DFT results

a single Bi adatom on monolayer MoTe<sub>2</sub> was studied in r2SCAN+rVV10 (remark: this method missed its lab check on barriers), where its hopping diffusion barrier E<sub>hop</sub> along the lowest-barrier direction equals 0.043 eV.
Within r2SCAN+rVV10, a single Co adatom on Mo(110) under 1.5% of biaxial tension (remark: not checked against measurements; functionals disagree on its spin) is found to have a hopping diffusion barrier E<sub>hop</sub> along the lowest-barrier direction of 0.404 eV.
Within RPBE, one adsorbed Ta atom on the bare (100) surface of TiC (remark: the same calculation in r2SCAN+rVV10 missed its lab check on barriers) is found to have a hopping diffusion barrier E<sub>hop</sub> along the lowest-barrier direction of 1.095 eV.
Within PBEsol, a single Al adatom on Au(111) under 1.5% of biaxial tension (remark: not checked against measurements; the adatom is metastable, as it's lower once it enters or rearranges the surface) is found to have a hopping diffusion barrier E<sub>hop</sub> along the lowest-barrier direction of 0.082 eV and an E<sub>a</sub> (exchange mechanism, adatom with surface atom) of 0.263 eV.
Within r2SCAN+rVV10, a single Y adatom on the Ni(111) surface (remark: this method missed its lab check on barriers) is found to have a hopping diffusion barrier E<sub>hop</sub> along the lowest-barrier direction of 0.057 eV.
Zn₁ on bare wurtzite ZnO(10-10) was studied in r2SCAN+rVV10 (remark: this method missed its lab check on barriers), where its hopping diffusion barrier E<sub>hop</sub> along the lowest-barrier direction equals 0.352 eV and its activation energy for adatom hopping in the second easiest direction equals 0.574 eV.
Within PBEsol, an adsorbed Ti monomer on compressively strained Al(111) (3%, biaxial) (remark: not checked against measurements; functionals disagree on its spin) is found to have a hopping diffusion barrier E<sub>hop</sub> along the lowest-barrier direction of 0.234 eV.
Within rev-vdW-DF2, a single Os adatom on bare TiN(100) (remark: the same calculation in r2SCAN+rVV10 missed its lab check on barriers) is found to have a hopping diffusion barrier E<sub>hop</sub> along the lowest-barrier direction of 0.730 eV.
a single Fe adatom on the Cu(100) surface was studied in PBEsol (remark: the same calculation in r2SCAN+rVV10 missed its lab check on barriers), where its hopping diffusion barrier E<sub>hop</sub> along the lowest-barrier direction equals 0.697 eV and its E<sub>a</sub> (exchange mechanism, adatom with surface atom) equals 0.779 eV.
Within r2SCAN+rVV10, a single Co adatom on fcc Co(111) (remark: this method missed its lab check on barriers) is found to have a hopping diffusion barrier E<sub>hop</sub> along the lowest-barrier direction of 0.046 eV.
a single tungsten adatom on Ru(0001) whose surface layer is a quarter Sb was studied in RPBE (remark: not checked against measurements; the adatom is metastable, as it's lower once it enters or rearranges the surface; it may sink or react before it hops; the added element's arrangement is assumed), where its hopping diffusion barrier E<sub>hop</sub> along the lowest-barrier direction equals 1.296 eV and its E<sub>a</sub> (exchange mechanism, adatom with surface atom) equals 0.983 eV.
Within RPBE, an adsorbed Cu monomer on compressively strained Ag(111) (3%, biaxial) (remark: not checked against measurements) is found to have a hopping diffusion barrier E<sub>hop</sub> along the lowest-barrier direction of 0.055 eV.
an adsorbed F monomer on ML 1T-PtS<sub>2</sub> was studied in HSE06//r2SCAN+rVV10 (remark: the same calculation in r2SCAN+rVV10 missed its lab check on barriers), where its hopping diffusion barrier E<sub>hop</sub> along the lowest-barrier direction equals 0.894 eV.
one Re atom adsorbed on the bare (0001) surface of α-Al<sub>2</sub>O<sub>3</sub> was studied in HSE06//r2SCAN+rVV10 (remark: the same calculation in r2SCAN+rVV10 missed its lab check on barriers), where its hopping diffusion barrier E<sub>hop</sub> along the lowest-barrier direction equals 0.191 eV.
a single N adatom on W(211) was studied in r2SCAN+rVV10 (remark: this method missed its lab check on barriers; the program warned about an electronic state; the slab's magnetism may be an artefact), where its hopping diffusion barrier E<sub>hop</sub> along the lowest-barrier direction equals 0.874 eV and its activation energy for adatom hopping in the second easiest direction equals 1.204 eV.
one adsorbed N atom on the bare (110) surface of GaAs was studied in rev-vdW-DF2 (remark: the same calculation in r2SCAN+rVV10 missed its lab check on barriers; the adatom is metastable, as it's lower once it enters or rearranges the surface; it may sink or react before it hops), where its hopping diffusion barrier E<sub>hop</sub> along the lowest-barrier direction equals 0.777 eV.